Calculated properties

We ran r2SCAN+rVV10 on a Sb atom (in C4H12N2Sb; bonded to 2 N, and to N of the surface) of the adsorbed product of the step N-H* + Sb(NMe2)3 → N-Sb(NMe2)2* + HNMe2 on β-Si3N4(0001) with 6.0 NH2 and 6.0 NH per nm² (coverage 0.67 per nm²) (remark: the product may have lower forms) and found that its shortest Sb–N bond is 2.03 angstrom, its distance from Sb to its farthest bonded N neighbor is 2.06 angstrom, its Sb–N bond length to the surface is 2.02 angstrom and its height relative to the topmost heavy atom of the surface before adsorption is 1.8 angstrom.